Calculated properties

| crystal | space group | case | theory | result |
|---|---|---|---|---|
| CaAu2GaAl(100) surface | I-4m2, #119 | film 6.2 angstroms in thickness | DFT (PBEsol) | electronic density of states near the Fermi level (within about 0.2 eV) 0.576 states/eV per atom |
| Ca2HgSn(110) surface | Fm-3m, #225 | film 8.0 angstroms in thickness | DFT (r2SCAN) | nearest-neighbor distance averaged over all atoms 3.257 Å; film thickness t from the outermost nuclear positions 5.527 Å; shortest interatomic distance d_min 3.238 Å |
| TaWReS6 | - | Cl-on-S substitution (ClS) (next to 1 Re and 2 W) in a sheet, substituted fraction x = 1/30 | hybrid DFT (HSE06) | energy of substitution 1.32 eV |
| Hf6AlAs2(10-10) surface | P-62m, #189 | film 18.8 angstroms in thickness | DFT (r2SCAN) | nearest-neighbor distance averaged over all atoms 2.751 Å; film thickness t from the outermost nuclear positions 17.15 Å; shortest interatomic distance d_min 2.654 Å |